Calculated properties

Q: What does SevenNet-0 (machine-learned potential) give for ZnGaSnSb3 (Imm2)?
A: The E_form is -0.07 eV atom⁻¹.

Task: estimate the PBEsol result for MgAg2GeSe4 (I-4).
Answer: elastic Debye temperature θ_D 192.0 K

Task: estimate the HSEsol result for a sheet of CaCdI4 (C2/m) (1 layer).
Answer: ionization energy 7.27 eV

Q: What does HSE06 give for a neutral vacancy on the P sublattice (V(P)) (4-fold site) in Ca2ScRh7P3 (I-4m2) (supercell size: 26 atoms, reference: pure elements) (remark: doubtful: it includes the strain energy of another functional's geometry)?
A: The formation enthalpy is 3.34 eV.

Task: estimate the r2SCAN result for Au incorporated on the Pt sublattice (Au(Pt)) in Ti6PtSn (Pm-3) (1 out of 4).
Answer: substitution energy 1.05 eV

Q: What does r2SCAN+rVV10 give for neutral Pb on the Te site (Pb(Te)) in Pb3SnSe3Te (P4mm) (supercell size: 32 atoms, reference: pure elements) (remark: doubtful)?
A: The formation enthalpy is 1.72 eV.

Q: What does optPBE-vdW give for Ni2In3Au5Ag2 (Imm2) (remark: doubtful: it includes the strain energy of another functional's geometry)?
A: The E_form is -0.05 eV atom⁻¹.

Q: What does r2SCAN give for a neutral vacancy on the Zn sublattice (V(Zn)) (next to 2 Ni and 8 Zn) in YNiZn11 (P-1) (supercell size: 26 atoms, reference: pure elements)?
A: The formation enthalpy is 1.25 eV.

Task: estimate the r2SCAN+D3(BJ) result for a sheet of AsP (C2/m) (3 layers).
Answer: EA 4.32 eV

Q: What does PBEsol give for Li6Ce2Bi3As (Cm)?
A: The highest spin moment of any atom is 0.912 μ_B, the ΔH_mix relative to Li3CeAs2 (P-3m1) and Li3CeBi2 (P-3m1) is 17.36 meV per atom, the near-Fermi-level density of states (DOS, window half-width ≈ 0.4 eV) is 1.668 states/eV per atom and the spin polarisation in the vicinity of the Fermi level is 74.80 %.

Task: estimate the HSE06 result for VSnO2 (11-20) (R-3m) (9.1 Å thin film).
Answer: calculated band-gap energy 0.00 eV

Task: estimate the PBEsol result for ZrSe2 (Fd-3m).
Answer: Voigt–Reuss–Hill shear modulus 23.28 GPa, aggregate Young's modulus Y (VRH) 57.74 GPa, elastic modulus C11 59.53 GPa, elastic modulus C12 25.75 GPa, elastic modulus C44 28.86 GPa and Poisson's ratio ν_H in the Hill approximation 0.240

Q: What does HSE06 give for Sn substituting for In (next to 3 As and 1 Sb) in In2Al8As5Sb5 (P1) (1 in 4)?
A: The calculated E_LUMO − E_HOMO is 0.000 eV.

Task: estimate the PBEsol result for a neutral vacancy on the Ga sublattice (V(Ga)) (site 3 of 3) in Sr2PtPd3Ga4 (P-4m2) (supercell size: 30 atoms, reference: pure elements).
Answer: formation enthalpy 1.78 eV

Q: What does HSE06+D3(BJ) give for Ce incorporated on the Zr sublattice (Ce(Zr)) in ordered Zr0.5Ti0.5Se2 (P2/m) (1 out of 4) (remark: doubtful: it includes the strain energy of another functional's geometry)?
A: The substitution energy is -0.01 eV.

Task: estimate the MS1 result for Pd (0001) (R-3m) (13.6 Å thin film).
Answer: near-Fermi-level density of states (DOS, window half-width ≈ 0.2 eV) 1.905 states/eV per atom

Q: What does PET-OMAD-S+D3(BJ) (machine-learned potential) give for the (100) surface of Cd5S2Se3 (I-4m2) (8.5 Å film)?
A: The γ_surf is 0.58 J/m^2.

Q: What does SevenNet-l3i5 (machine-learned potential) give for BaPdInGa (11-20) (R3m) (8.9 Å thin film)?
A: The γ_surf is 0.51 J/m^2.

Task: estimate the LDA result for Pb5Sn2Se7 (010) (C2/m) (13.4 Å thin film).
Answer: ionization energy 4.61 eV

Task: estimate the PBEsol result for Fe4Pt4Ni (I4/mmm) (remark: without LO-TO splitting).
Answer: highest phonon wavenumber at q = 0 (without LO–TO splitting) 237 cm⁻¹

Q: What does rVV10 give for a 2D sheet of Ta2CSb2 (R-3m) (3L)?
A: The calculated band-gap energy is 0.00 eV.

Q: What does vdW-DF-C09 give for Hf2CN4 (P-3m1)?
A: The calculated band-gap energy is 2.43 eV.

Q: What does PBEsol+DMFT give for the (0001) surface of Ru3Co2Ni2 (R-3m) (14.3 Å film)?
A: The maximum long-time d-shell magnetic moment in the paramagnetic phase is 0.536 μ_B, the largest instantaneous d-electron local moment is 1.611 μ_B and the effective mass enhancement is 1.796.

Q: What does PBEsol give for Hf2SiGeO8 (I-4m2)?
A: The bulk elastic modulus is 225 GPa.

Q: What does LDA give for ordered Mg0.5Zn0.5Ni2 (F-43m)?
A: The near-Fermi-level density of states (DOS, window half-width ≈ 0.4 eV) is 0.948 states/eV per atom.

Q: What does r2SCAN+SOC give for HfPdAs (P-62m)?
A: The near-Fermi-level density of states (DOS, window half-width ≈ 0.2 eV) is 0.592 states/eV per atom.

Task: estimate the DD-RSH-CAM result for RaSrHfSnO6 (F-43m).
Answer: calculated largest energy gap near the Fermi level 6.726 eV and calculated E_LUMO − E_HOMO 6.726 eV

Q: What does PET-OMAD-S (machine-learned potential) give for Pd5Sn2 (Ibam)?
A: The volume is 16.4 Å³/atom.

Q: What does PET-MAD-S 1.6 (machine-learned potential) give for a neutral Pd self-interstitial (Pd(i)) in Pd3S4 (Fd-3m) (56-atom simulation cell, S-rich chemical potentials)?
A: The formation enthalpy is 1.89 eV.

Task: estimate the vdW-DF-cx result for Ni incorporated on the Cu sublattice (Ni(Cu)) in NbCo2Cu (Fm-3m) (1 out of 8) (remark: doubtful: it includes the strain energy of another functional's geometry).
Answer: substitution energy 0.00 eV

Task: estimate the MACE-MPA-0 (machine-learned potential) result for Co5Te6 (R-3).
Answer: volume 19.1 Å³/atom

Task: estimate the PET-OMat-S (machine-learned potential) result for SrPd2ZnAl (I-4m2).
Answer: Voigt–Reuss–Hill shear modulus 17.63 GPa, aggregate Young's modulus Y (VRH) 48.71 GPa, elastic modulus C11 87.76 GPa, elastic modulus C12 48.53 GPa, elastic modulus C13 64.43 GPa and elastic modulus C33 90.09 GPa